Simulation summary

r2SCAN meta-GGA run on YAgZn4 in No. 191 finished: R(450 nm) = 47 %, R(550 nm) = 68 %, R(633 nm) = 76 %, R(650 nm) = 77 %
r2SCAN meta-GGA run on LaYNi4Sn2 in No. 187 finished: R(450 nm) = 41 %, R(550 nm) = 47 %, R(633 nm) = 51 %, R(650 nm) = 51 %
r2SCAN meta-GGA run on LaZn2GaGe in Imm2 finished: R(450 nm) = 59 %, R(550 nm) = 54 %, R(633 nm) = 56 %, R(650 nm) = 56 %
r2SCAN meta-GGA run on TmPdAs in Pnma finished: R(450 nm) = 45 %, R(550 nm) = 48 %, R(633 nm) = 47 %, R(650 nm) = 47 %
r2SCAN meta-GGA run on PtInGa3 in P21/m finished: R(450 nm) = 71 %, R(550 nm) = 70 %, R(633 nm) = 69 %, R(650 nm) = 70 %
r2SCAN meta-GGA run on DyZnAl in P63/mmc finished: R(450 nm) = 35 %, R(550 nm) = 43 %, R(633 nm) = 51 %, R(650 nm) = 53 %
r2SCAN meta-GGA run on Ni3AsS in No. 26 finished: R(450 nm) = 47 %, R(550 nm) = 57 %, R(633 nm) = 57 %, R(650 nm) = 58 %
r2SCAN meta-GGA run on Ba2Ag3Sn in No. 69 finished: R(450 nm) = 46 %, R(550 nm) = 61 %, R(633 nm) = 63 %, R(650 nm) = 62 %
r2SCAN meta-GGA run on La2Zn2Si3 in No. 63 finished: R(450 nm) = 48 %, R(550 nm) = 52 %, R(633 nm) = 55 %, R(650 nm) = 56 %
r2SCAN meta-GGA run on Pd2PtCu5 in No. 139 finished: R(450 nm) = 57 %, R(550 nm) = 62 %, R(633 nm) = 66 %, R(650 nm) = 67 %
r2SCAN meta-GGA run on BaAg8Zn4 in No. 139 finished: R(450 nm) = 73 %, R(550 nm) = 78 %, R(633 nm) = 79 %, R(650 nm) = 79 %
r2SCAN meta-GGA run on HfZrFe4 in No. 216 finished: R(450 nm) = 55 %, R(550 nm) = 59 %, R(633 nm) = 60 %, R(650 nm) = 60 %
r2SCAN meta-GGA run on Pa7Tl in No. 225 finished: R(450 nm) = 67 %, R(550 nm) = 71 %, R(633 nm) = 71 %, R(650 nm) = 71 %
r2SCAN meta-GGA run on Sr3Ca2Al9 in No. 166 finished: R(450 nm) = 60 %, R(550 nm) = 56 %, R(633 nm) = 54 %, R(650 nm) = 54 %
r2SCAN meta-GGA run on WFe4Rh in No. 216 finished: R(450 nm) = 57 %, R(550 nm) = 64 %, R(633 nm) = 64 %, R(650 nm) = 63 %
r2SCAN+rVV10 run on AgSn2Se3S in No. 166 finished: R(450 nm) = 30 %, R(550 nm) = 28 %, R(633 nm) = 27 %, R(650 nm) = 27 %
r2SCAN meta-GGA run on Sc2ZrPdCu2Al3 in Amm2 finished: R(450 nm) = 51 %, R(550 nm) = 50 %, R(633 nm) = 52 %, R(650 nm) = 52 %
r2SCAN meta-GGA run on LaCuAuIn in No. 216 finished: R(450 nm) = 35 %, R(550 nm) = 63 %, R(633 nm) = 68 %, R(650 nm) = 70 %
r2SCAN meta-GGA run on FeNi3 in Pmmn finished: R(450 nm) = 68 %, R(550 nm) = 71 %, R(633 nm) = 66 %, R(650 nm) = 65 %
r2SCAN+rVV10 run on Sb8Te9 in No. 166 finished: R(450 nm) = 75 %, R(550 nm) = 71 %, R(633 nm) = 71 %, R(650 nm) = 70 %
r2SCAN+rVV10 run on BaSrNiRh in No. 160 finished: R(450 nm) = 45 %, R(550 nm) = 48 %, R(633 nm) = 45 %, R(650 nm) = 47 %
r2SCAN meta-GGA run on Ba2MgAg3Ga4 in No. 115 finished: R(450 nm) = 46 %, R(550 nm) = 64 %, R(633 nm) = 68 %, R(650 nm) = 69 %
r2SCAN meta-GGA run on HfZr3C2Se2 in No. 156 finished: R(450 nm) = 35 %, R(550 nm) = 42 %, R(633 nm) = 50 %, R(650 nm) = 52 %
r2SCAN meta-GGA run on La3Rh2 in No. 164 finished: R(450 nm) = 48 %, R(550 nm) = 50 %, R(633 nm) = 50 %, R(650 nm) = 50 %